Computed values

Ga5AlSb6 (No. 21), ε_biax = -4.5% in the (001) plane, all other strains zero; GGA-PBE; mean NN distance 2.611 Å; d_min(Al–first shell) 2.619 Å; first-shell Al bond distance (max.) 2.619 Å
V2S3Te (No. 156), constrained to the Mo2S3Te lattice; PBE+D3(BJ); mean NN distance 2.406 Å; mean distance d_avg of the 6 nearest atoms from the V site 2.439 Å
2H-CuAlO2, uniaxial strain ∥ [0001]: -4.5%, transverse dimensions constant; GGA-PBEsol; mean NN distance 1.808 Å; d_min(Cu–first shell) 1.783 Å; first-shell Cu bond distance (max.) 1.783 Å
Li6CdGa5 (No. 156); GGA-PBEsol (remark: doubtful); mean NN distance 2.682 Å
Pb2HfZrO6 (No. 25), constrained to the Pb2HfTiO6 lattice; GGA-PBE; mean NN distance 2.117 Å; mean distance d_avg of the 5 nearest atoms from the Zr site 2.038 Å
Sr4IBr7 (Cm), on the lattice of Ca4IBr7; r²SCAN; mean NN distance 2.971 Å; mean distance d_avg of the 6 nearest atoms from the Sr site 2.999 Å
SnPtSe4, 2D sheet; GGA-PBEsol; mean NN distance 2.539 Å; thickness d from the bottommost to the topmost atom 3.001 Å; a-axis lattice constant 3.757 Å; cell parameter along the b axis 6.492 Å; mean distance d_avg of the 3 nearest atoms from the Se site 2.604 Å
cubic BAs, strained +3.38% in shear between [110] and [001]; GGA-PBEsol; mean NN distance 2.049 Å; d_min(B–first shell) 2.049 Å; first-shell B bond distance (max.) 2.090 Å
CoHfO3 (No. 161), constrained to the MnHfO3 lattice; GGA-PBE (remark: doubtful: the run may have ended in a false, metastable or unconverged electronic or spin state); mean NN distance 2.090 Å; mean distance d_avg of the 3 nearest atoms from the Co site 2.145 Å
TiHf2O6 (No. 21), strained +3.6% in shear between [100] and [010]; GGA-PBEsol; mean NN distance 1.864 Å; d_min(O–first shell) 1.803 Å; first-shell O bond distance (max.) 1.947 Å
RhSi (P21/c), -2.25% biaxial strain in the (001) plane, other dimensions held; GGA-PBE; mean NN distance 2.388 Å; d_min(Rh–first shell) 2.388 Å; first-shell Rh bond distance (max.) 2.981 Å
BiAsTa2O4S4, sheet, on the lattice of BiPTa2O4S4; GGA-PBEsol; mean NN distance 2.105 Å; thickness d from the bottommost to the topmost atom 2.701 Å; mean distance d_avg of the 3 nearest atoms from the As site 2.300 Å
V4AlN3 (P63/mmc), on the lattice of Cr4AlN3; GGA-PBEsol; mean NN distance 2.066 Å; mean first-shell distance at the V site 1.998 Å
In2Al2PBi3 (Pmm2), +0.75% shear strain between [001] and [100]; GGA-PBEsol; mean NN distance 2.619 Å; d_min(Bi–first shell) 2.731 Å; first-shell Bi bond distance (max.) 2.877 Å
AlAs (P63mc), on the lattice of AlP; GGA-PBEsol; mean NN distance 2.368 Å; mean distance d_avg of the 4 nearest atoms from the As site 2.369 Å
Cs4ZrSnI12 (No. 166), ε_biax = +2.25% in the (11-20) plane, all other strains zero; GGA-PBE; mean NN distance 3.204 Å; d_min(Sn–first shell) 2.913 Å; first-shell Sn bond distance (max.) 2.919 Å